Computed values

## Al₅N₆Sc (P-4m2, tetragonal), under biaxial strain of +0.8% in the (110) plane
r²SCAN results
total energy per atom referenced to zero strain: 1.038 meV/atom
average in-plane stress (σxx + σyy)/2 (tensile > 0): 1.998 GPa

## AlGaNb₂Zr₂ (Cmcm, orthorhombic)
HSE12s results
average DOS within approximately ±0.4 eV of the Fermi level: 0.683 states/eV per atom

## GaAsSiSe (P3m1)
HLE16 results
mean clamped-ion dielectric constant: 7.103
static refractive index n(0) averaged over directions: 2.665

## gallium vanadate (GaVO₄) (Cmcm, orthorhombic)
LDA results
remark: doubtful: it includes the strain energy of another functional's geometry
enthalpy of formation: -2.42 eV/atom